{"compound": "Ca2HfGeO6", "space_group": "#14", "system": "start: r²SCAN", "method": "G0W0@r2SCAN", "least direct gap by G0W0 from r2SCAN [eV]": 7.18, "excess of the least direct gap over the band gap by G0W0 from r2SCAN [eV]": 0.10}
{"compound": "Zn4TeS3", "space_group": "#121", "system": "start: r²SCAN", "method": "G0W0@r2SCAN", "least direct gap by G0W0 from r2SCAN [eV]": 2.99, "excess of the least direct gap over the band gap by G0W0 from r2SCAN [eV]": 0.00}